First-principles data

According to r2SCAN, La1 Rh1 Se3 [#62] has an electron mass (along b) of 0.50 m_e, an electron mass (along c) of 0.65 m_e and an electron mass (along a) of 1.5 m_e.
At the r2SCAN level, As1 Na1 [#19] shows an electron mass (along a) of 0.22 m_e, an electron mass (along c) of 0.47 m_e and an electron mass (along b) of 0.98 m_e.
According to r2SCAN+rVV10, C12H12N4 [#15] has an electron mass (along b) of 1.4 m_e and an electron mass (along c) of 2.3 m_e.
According to r2SCAN, Bi1 F15 Zr3 [#2] has an electron mass (at 6° from b) of 5.8 m_e, an electron mass (at 16° from a) of 16 m_e and an electron mass (at 5° from the normal to the ab plane) of 37 m_e.
At the r2SCAN level, Cu2 Lu1 O2 Se2 Tb1 [#99] shows an electron mass (in the ab plane) of 0.22 m_e and an electron mass (along c) of 0.39 m_e.
At the r2SCAN+rVV10 level, C14H14ClN3O [#2] shows an electron mass (at 19° from [011]) of 7.4 m_e, an electron mass (at 20° from the normal to the ac plane) of 12 m_e and an electron mass (at 14° from the normal to the bc plane) of 40 m_e.
At the r2SCAN+U+rVV10 level, Ag2 Br4 Fe1 [#121] shows an electron mass (in the ab plane) of 0.60 m_e and an electron mass (along c) of 0.47 m_e.
According to r2SCAN+rVV10, Cs2 Se3 [#36] has an electron mass (along a) of 0.28 m_e, an electron mass (along c) of 0.52 m_e and an electron mass (along b) of 3.4 m_e.